Compound & Space group & System & Functional & Remark & Result \\
\hline
ZrAgAl & - & thin film exposing the (001) face, about 11 Å thick (on the ordered crystal's own axes) & HISS+SOC & - & calculated VBM–CBM gap 0.00 eV \\
IrCo$_3$Ni & #160 & (11$\bar{2}$0) face, 3.8 Å film & GGA-PBEsol & - & vacuum work function 4.63 eV \\
Ti$_2$VSi$_2$Ge & #65 & - & LDA & - & density of states within about 0.4 eV of the Fermi energy 0.691 states/eV per atom \\
VMo2C2 & R-3m & (11-20) surface, 5.9 Å film & r²SCAN & - & density of states within about 0.2 eV of the Fermi energy 0.715 states/eV per atom \\
Co2NiCu2 & R-3m & (10-11) surface, 4.3 Å film & vdW-DF2 & doubtful: it includes the strain energy of another functional's geometry & E$_{surf}$ 1.80 J/m^2 \\
TaGaOBr$_3$Cl & #1 & - & SG4 & doubtful: it includes the strain energy of another functional's geometry & ΔE$_{mix}$ vs. C2 TaGaOCl$_4$ and C2 TaGaOBr$_4$ -0.065 meV/atom \\
CsKAg$_2$F$_6$ & #97 & - & LDA & doubtful & mean atomic volume 15.7 Å3/atom \\
CrMnRh$_4$Al$_2$ & #123 & $\mathrm{W_{Cr}}$, 1 in 4 & GGA-PBEsol & - & density of states within about 0.4 eV of the Fermi energy 0.571 states/eV per atom; spin polarization ratio near the Fermi energy 58.01 %; total spin magnetic moment of the cell 27.53 Bohr magnetons; maximum local spin moment 3.644 Bohr magnetons \\
Pt9CuZn2 & P4/mmm & Ga substituting for Zn, 1 in 8 & r2SCAN+SOC & - & density of states within about 0.4 eV of the Fermi energy 0.744 states/eV per atom \\
Mo2GaB & P63/mmc & - & r²SCAN & - & density of states within about 0.2 eV of the Fermi energy 0.464 states/eV per atom \\
HfZr5GaBi2 & Amm2 & - & r²SCAN & - & formation energy from the elements -0.52 eV atom⁻¹ \\
Zr$_8$C$_4$O & #115 & $\mathrm{Si_{C}}$ (site 3 of 3), 1 in 8 & GGA-PBEsol & - & density of states within about 0.4 eV of the Fermi energy 0.573 states/eV per atom \\
BaIrGa2 & R-3m & (11-20) surface, 6.4 Å film & HSE12 & - & density of states within about 0.2 eV of the Fermi energy 0.534 states/eV per atom \\
LaAu$_4$ & #139 & (001) face, 4.8 Å film & r²SCAN & doubtful & density of states within about 0.2 eV of the Fermi energy 0.381 states/eV per atom \\
Mg$_6$In$_2$N & #123 & $\mathrm{Al_{In}}$, 1 in 8 & r2SCAN+D3(BJ) & - & substitution energy 0.56 eV \\
Zr$_5$TiN$_6$ & #164 & neutral $\mathrm{O_{i}}$, 36-atom cell & r2SCAN-L & - & density of states within about 0.4 eV of the Fermi energy 0.326 states/eV per atom \\